Simulation summary

Within PBEsol + non-self-consistent spin-orbit coupling on rescaled r²SCAN geometries, an unsupported 1.22-nm-thick nanosheet with (112) faces, made of Pt2Si (#139) (6 atomic layers, 300 K, current along [1-10]) (remark: not checked against measurements) is found to have a ballistic conductance per width (Fermi level shifted by -0.2 eV) of 6.62 G₀/nm, a ballistic conductance per width (Fermi level shifted by -0.1 eV) of 7.03 G₀/nm, a ballistic conductance per width (Fermi level shifted by +0.1 eV) of 5.03 G₀/nm and a ballistic conductance per width (Fermi level shifted by +0.2 eV) of 5.88 G₀/nm.
An unsupported 0.21-nm-thick nanosheet with (11-20) faces, made of IrAl3 (#194) (1 atomic layer, 300 K, current along [1-100]) was studied in r²SCAN (remark: not checked against measurements; partly reconstructed from the ideal cut), where its ballistic conductance per width equals 2.56 G₀/nm, its ballistic conductance per cross-sectional area equals 0.929 ×10¹⁵ S/m², its ratio to the bulk's ballistic conductance per area equals 3.97 and its ratio to the bulk's conductivity (at the same constant relaxation time) equals 3.68.
Within r²SCAN, a free-standing 2.43 nm thick (010) film of HfSi2 (Cmcm) (16 atomic layers, both faces Si-terminated and cut 2.10 Å above the next Hf layer, 300 K, current along [100]) (remark: not checked against measurements) is found to have a ballistic conductance per width (Fermi level shifted by -0.2 eV) of 14.3 G₀/nm, a ballistic conductance per width (Fermi level shifted by -0.1 eV) of 13.7 G₀/nm, a ballistic conductance per width (Fermi level shifted by +0.1 eV) of 12.1 G₀/nm and a ballistic conductance per width (Fermi level shifted by +0.2 eV) of 12.3 G₀/nm.
An unsupported 0.87-nm-thick nanosheet with (110) faces, made of Al3Ru2 (#139) (4 atomic layers, 300 K, current along [1-1-1]) was studied in RPBE on rescaled r²SCAN geometries (remark: not checked against measurements), where its ballistic conductance per width (Fermi level shifted by -0.2 eV) equals 5.26 G₀/nm, its ballistic conductance per width (Fermi level shifted by -0.1 eV) equals 4.86 G₀/nm, its ballistic conductance per width (Fermi level shifted by +0.1 eV) equals 4.77 G₀/nm and its ballistic conductance per width (Fermi level shifted by +0.2 eV) equals 4.26 G₀/nm.
Within PBEsol on rescaled r²SCAN geometries, an unsupported 5.38-nm-thick nanosheet with (001) faces, made of ZrAl3 (#139) (D023 structure, 37 atomic layers, both faces Al-terminated and cut 2.14 Å above the next Al/Zr layer, 300 K, current along [010]) (remark: not checked against measurements) is found to have a ballistic conductance per width (Fermi level shifted by -0.2 eV) of 28.2 G₀/nm, a ballistic conductance per width (Fermi level shifted by -0.1 eV) of 29.8 G₀/nm, a ballistic conductance per width (Fermi level shifted by +0.1 eV) of 31.8 G₀/nm and a ballistic conductance per width (Fermi level shifted by +0.2 eV) of 32.5 G₀/nm.
An unsupported 0.51-nm-thick nanosheet with (10-10) faces, made of Ti (#194) (4 atomic layers, both faces Ti-terminated and cut 0.85 Å above the next layer, 300 K, current along [0001]) was studied in RPBE on rescaled r²SCAN geometries (remark: not checked against measurements; a lower magnetic state may have been missed; functionals differ widely on its moments), where its ballistic conductance per width equals 6.06 G₀/nm, its ballistic conductance per cross-sectional area equals 0.913 ×10¹⁵ S/m², its ratio to the bulk's ballistic conductance per area equals 1.32, its ratio to the bulk's conductivity (at the same constant relaxation time) equals 0.985 and its share of the ballistic conductance in the majority spin channel equals 47 %.
Within RPBE on rescaled r²SCAN geometries, an unsupported 1.88-nm-thick nanosheet with (001) faces, made of IrSi (#62) (24 atomic layers, both faces Si-terminated and cut 0.89 Å above the next Ir layer, 300 K, current along [100]) (remark: not checked against measurements) is found to have a ballistic conductance per width of 3.86 G₀/nm, a ballistic conductance per cross-sectional area of 0.157 ×10¹⁵ S/m², a ratio to the bulk's ballistic conductance per area of 0.798 and a ratio to the bulk's conductivity (at the same constant relaxation time) of 0.519.
An unsupported 1.3-nm-thick nanosheet with (0001) faces, made of TaN (#187) (9 atomic layers, both faces Ta-terminated, with 6.7 F atoms/nm² adsorbed in an ordered layer on the top face, 300 K, current along [11-20]) was studied in PBEsol on rescaled r²SCAN geometries (remark: not checked against measurements; a slightly lower magnetic state may exist), where its ballistic conductance per width equals 5.30 G₀/nm, its ballistic conductance per cross-sectional area equals 0.317 ×10¹⁵ S/m², its ratio to the bulk's ballistic conductance per area equals 6.84 and its ratio to the bulk's conductivity (at the same constant relaxation time) equals 6.05.